| Crystal | Space group | System | Method | Remark | Pair binding energy (positive when binding is favorable) [eV] |
|---|---|---|---|---|---|
| copper | Fm-3m | Cl-F complex formed by replacing two Cu atoms with one Cl and one F, 108-site supercell, 4.86 Å apart, on lattice sites 4.37 Å apart, sharing no host neighbours | RPBE on rescaled r²SCAN geometries | the same calculation in r2SCAN missed its lab check on indium's pairs in Cu and Ag | -0.018 |